Simulation summary

Sn2GeSi in I-42d by MS1 → calculated maximum gap around the Fermi energy 0.272 eV, calculated HOMO-LUMO gap 0.272 eV
rhombohedral TlScK<sub>2</sub>I<sub>6</sub> in R3, no. 146 by DD-PBE0 → calculated maximum gap around the Fermi energy 3.861 eV, calculated HOMO-LUMO gap 3.861 eV
tetragonal In<sub>2</sub>GeTe in I-42d, no. 122, Sn substitutional on Ge (Sn<sub>Ge</sub>), sublattice concentration 1/8 by PBE0 → calculated maximum gap around the Fermi energy 0.939 eV, calculated HOMO-LUMO gap 0.939 eV
orthorhombic MoSnIn<sub>2</sub>O<sub>8</sub> in Cmmm, no. 65, neutral Mo antisite on the In site (Mo<sub>In</sub>), simulation box of 24 atoms by HSE06 hybrid DFT (remark: doubtful) → calculated maximum gap around the Fermi energy 1.443 eV